Simulation summary

Calculations on CaAl₃C₃ (P6₃/mmc) with DFT-r2SCAN yield a spectral width of the transparent region above the lowest plasmon frequency of 0.00 eV, a width of the photon-energy range with indefinite permittivity of 0.00 eV, a chroma C* of 12, a perceptual lightness L* of 45, a CIELAB a* of -4 and a b* value of -12.